Calculated properties

r2SCAN run on Ga2 Mn1 Ti1 (space group P4/mmm, #123) finished: first-neighbor distance r(Mn–Ga) = 2.69 angstrom, Ti–Ti nearest-neighbor distance = 2.79 angstrom
r²SCAN+U run on Cu1 Mn1 O6 Sr3 (space group C2/c, #15) finished: first-neighbor distance r(Mn–O) = 1.91 angstrom, first-neighbor distance r(Cu–O) = 1.99 angstrom, first-neighbor distance r(Sr–O) = 2.45 angstrom
r²SCAN+rVV10 run on Al1 Br7 Zr1 (space group Pc, #7) finished: first-neighbor distance r(Al–Br) = 2.24 angstrom, first-neighbor distance r(Zr–Br) = 2.47 angstrom
r2SCAN run on YCrSe3 (space group Pnma) finished: first-neighbor distance r(Cr–Se) = 2.49 angstrom, first-neighbor distance r(Y–Se) = 2.91 angstrom
r²SCAN+rVV10 run on CsTl2Sb (space group Cmcm) finished: first-neighbor distance r(Tl–Sb) = 3.21 angstrom, first-neighbor distance r(Cs–Tl) = 3.78 angstrom
r2SCAN run on Ag2 Ba1 Zn4 (space group I4/mmm, #139) finished: Zn–Zn nearest-neighbor distance = 2.58 angstrom, Ag–Ag nearest-neighbor distance = 2.77 angstrom, first-neighbor distance r(Ba–Zn) = 3.11 angstrom
r2SCAN run on Pd6 Sc5 Zr1 (space group Immm, #71) finished: first-neighbor distance r(Zr–Pd) = 2.83 angstrom, first-neighbor distance r(Sc–Pd) = 2.85 angstrom
r2SCAN run on B2 N3 Ni2 Sc3 (space group I4/mmm, #139) finished: first-neighbor distance r(B–N) = 1.44 angstrom, first-neighbor distance r(Ni–B) = 2.05 angstrom, first-neighbor distance r(Sc–N) = 2.13 angstrom
r2SCAN run on Ni5Al (space group C2/m) finished: Ni–Ni nearest-neighbor distance = 2.44 angstrom, first-neighbor distance r(Ni–Al) = 2.48 angstrom
r2SCAN run on Ag3 Mg1 Sr4 (space group Pmm2, #25) finished: first-neighbor distance r(Mg–Ag) = 2.85 angstrom, Ag–Ag nearest-neighbor distance = 2.88 angstrom, first-neighbor distance r(Sr–Ag) = 3.34 angstrom, first-neighbor distance r(Sr–Mg) = 3.47 angstrom
r²SCAN+rVV10 run on Cu1 K1 Pu1 S2 Te1 (space group P2_1/m, #11) finished: first-neighbor distance r(Cu–S) = 2.35 angstrom, first-neighbor distance r(Cu–Te) = 2.62 angstrom, first-neighbor distance r(Pu–S) = 2.70 angstrom, first-neighbor distance r(K–S) = 3.19 angstrom
r2SCAN run on O1 Rh2 Sc6 (space group P2_1/c, #14) finished: first-neighbor distance r(Sc–O) = 2.19 angstrom, first-neighbor distance r(Sc–Rh) = 2.60 angstrom
r²SCAN+rVV10 run on Cd1 Cu1 Rb1 S2 (space group Cmme, #67) finished: first-neighbor distance r(Cu–S) = 2.14 angstrom, first-neighbor distance r(Cd–S) = 2.59 angstrom, first-neighbor distance r(Rb–S) = 3.35 angstrom
r²SCAN+rVV10 run on cubic antiperovskite Sr3PbO finished: first-neighbor distance r(Sr–O) = 2.57 angstrom, first-neighbor distance r(Sr–Pb) = 3.63 angstrom
r²SCAN+rVV10 run on C15H17NO2S (space group P2_1, #4) finished: first-neighbor distance r(H–N) = 1.02 angstrom, first-neighbor distance r(C–H) = 1.08 angstrom, C–C nearest-neighbor distance = 1.39 angstrom, first-neighbor distance r(O–S) = 1.44 angstrom
r2SCAN run on Co6 Fe1 Mn1 (space group Amm2, #38) finished: Co–Co nearest-neighbor distance = 2.43 angstrom, first-neighbor distance r(Fe–Co) = 2.45 angstrom, first-neighbor distance r(Mn–Co) = 2.45 angstrom